Q: What does r²SCAN give for CsRh2BiAs in #129?
A: The current spin polarisation (positive for majority spin) is 0.0 %, the minimum plasma energy ħω_p over all directions is 0.87 eV, the ħω_p (largest principal component) is 3.64 eV, the bulk resistivity times mean free path, ρ0λ is 28.7 10⁻¹⁶ Ω m², the best-axis resistivity scaling figure of merit ρ0 × λ is 19.8 10⁻¹⁶ Ω m² and the resistivity scaling figure of merit ρ0 × λ (worst axis) is 270.6 10⁻¹⁶ Ω m².